r²SCAN run on tetragonal Fe2MoV (P4/mmm) finished: wavelength at the reflectance minimum = 530 nm, reflectivity at the dip wavelength = 51 %
r²SCAN run on hexagonal IrCeGeH (P-6m2) finished: wavelength at the reflectance minimum = 400 nm, reflectivity at the dip wavelength = 34 %
r²SCAN run on LaNiIrGe2 (I-4m2) finished: wavelength at the reflectance minimum = 720 nm, reflectivity at the dip wavelength = 42 %
r²SCAN run on orthorhombic SnMo5Ta6 (Immm) finished: wavelength at the reflectance minimum = 440 nm, reflectivity at the dip wavelength = 53 %
r²SCAN run on monoclinic Sc6Ge2P3Se (C2/m) finished: wavelength at the reflectance minimum = 560 nm, reflectivity at the dip wavelength = 38 %
r²SCAN run on NiPtZn3Sn2 (P63/mmc) finished: wavelength at the reflectance minimum = 620 nm, reflectivity at the dip wavelength = 53 %
r²SCAN+rVV10 run on MgAuBi (F-43m) finished: wavelength at the reflectance minimum = 700 nm, reflectivity at the dip wavelength = 42 %
r²SCAN run on rhombohedral CdCaTl4O8 (R3m) finished: wavelength at the reflectance minimum = 390 nm, reflectivity at the dip wavelength = 14 %
r²SCAN run on MgNiPdZn (F-43m) finished: wavelength at the reflectance minimum = 610 nm, reflectivity at the dip wavelength = 56 %
r²SCAN run on TiCuZnGa (Pmmm) finished: wavelength at the reflectance minimum = 390 nm, reflectivity at the dip wavelength = 39 %
r²SCAN run on orthorhombic Ni4TaHf (Imma) finished: wavelength at the reflectance minimum = 660 nm, reflectivity at the dip wavelength = 42 %
r²SCAN run on Sc5MgRu6 (Immm) finished: wavelength at the reflectance minimum = 560 nm, reflectivity at the dip wavelength = 27 %
r²SCAN run on monoclinic AgPtSr2 (P21/m) finished: wavelength at the reflectance minimum = 480 nm, reflectivity at the dip wavelength = 38 %
r²SCAN run on tetragonal Al3Pd2Ni (P4/mmm) finished: wavelength at the reflectance minimum = 530 nm, reflectivity at the dip wavelength = 26 %
r²SCAN run on La2RhPd3Sn4 (P-4m2) finished: wavelength at the reflectance minimum = 450 nm, reflectivity at the dip wavelength = 35 %
r²SCAN run on orthorhombic RuMgGe2 (Cmcm) finished: wavelength at the reflectance minimum = 470 nm, reflectivity at the dip wavelength = 46 %
r²SCAN run on tetragonal Mg3Y2Ca (P4/mmm) finished: wavelength at the reflectance minimum = 490 nm, reflectivity at the dip wavelength = 51 %
r²SCAN run on tetragonal AlY2La (P4/mmm) finished: wavelength at the reflectance minimum = 560 nm, reflectivity at the dip wavelength = 53 %
r²SCAN run on orthorhombic ZrBa2O3 (Immm) finished: wavelength at the reflectance minimum = 650 nm, reflectivity at the dip wavelength = 22 %
r²SCAN run on Y3Mg3IrZn2 (P-62m) finished: wavelength at the reflectance minimum = 440 nm, reflectivity at the dip wavelength = 42 %
r²SCAN run on orthorhombic Rh2BaAsP (Cmcm) finished: wavelength at the reflectance minimum = 490 nm, reflectivity at the dip wavelength = 35 %
r²SCAN+rVV10 run on Bi2Te3-type indium sesquitelluride finished: wavelength at the reflectance minimum = 600 nm, reflectivity at the dip wavelength = 40 %
r²SCAN run on orthorhombic Ni3TiHf2 (Pmmn) finished: wavelength at the reflectance minimum = 460 nm, reflectivity at the dip wavelength = 48 %
r²SCAN run on CaLa3Ru (Pm-3m) finished: wavelength at the reflectance minimum = 460 nm, reflectivity at the dip wavelength = 47 %